We ran DFT (LDA) on Y3Te2Se (I4/mmm, no. 139) and found that its density of states within about 0.2 eV of the Fermi level is 0.518 states/eV per atom.
When the (11-20) surface of Sc3S2 (R-3m) (3.6 Å film) is calculated with DFT-HSE06, the density of states within about 0.2 eV of the Fermi level is 0.915 states/eV per atom.
We ran DFT-PBEsol on the (101) surface of VPt (P4/mmm) (15.4 Å film) and found that its density of states within about 0.2 eV of the Fermi level is 0.916 states/eV per atom.
We ran r²SCAN+SOC on HfSb2(010) surface (Pnnm, no. 58) (11.2 Å slab) and found that its density of states within about 0.2 eV of the Fermi level is 0.617 states/eV per atom.
When Ti2PtCuAl2(11-20) surface (P-6m2, no. 187) (4.3 Å slab) is calculated with DFT-r2SCAN, the density of states within about 0.2 eV of the Fermi level is 1.315 states/eV per atom.
We ran DFT-HSE06 on the (001) surface of CaMg4Ag2 (P42/mnm) (6.8 Å film) (remark: doubtful) and found that its density of states within about 0.2 eV of the Fermi level is 0.376 states/eV per atom.
We ran rev-vdW-DF2 on Rh2Al3(0001) surface (P-3m1, no. 164) (10.2 Å slab) and found that its density of states within about 0.2 eV of the Fermi level is 0.529 states/eV per atom.
We ran DFT-HSE06 on MgPd8(110) surface (I4/mmm, no. 139) (11.7 Å slab) and found that its density of states within about 0.2 eV of the Fermi level is 0.793 states/eV per atom.
When MoRu2Co(11-20) surface (P-6m2, no. 187) (5.4 Å slab) is calculated with WC, the density of states within about 0.2 eV of the Fermi level is 1.578 states/eV per atom, the spin polarisation near the Fermi level is -13.99 % and the largest spin moment on one atom is 1.866 μB.
When the (010) surface of Ag2CuZn3 (Cmmm) (6.3 Å film) is calculated with DFT-r2SCAN, the density of states within about 0.2 eV of the Fermi level is 0.407 states/eV per atom.
When ordered W0.25Mo0.75Ru(11-20) surface (P-6m2, no. 187) (6.9 Å slab) is calculated with r²SCAN+SOC (remark: doubtful), the density of states within about 0.2 eV of the Fermi level is 1.105 states/eV per atom.
When Sc2C(10-11) surface (R-3m, no. 166) (14.1 Å slab) is calculated with DFT-HSE06, the density of states within about 0.2 eV of the Fermi level is 0.590 states/eV per atom.